Computed values

* cubic ordered Si0.5Sn0.5 [F-43m]: DFT (PBE) (remark: doubtful: it includes the strain energy of another functional's geometry) relative energy vs. the P-3m1 polymorph -101.2 meV per atom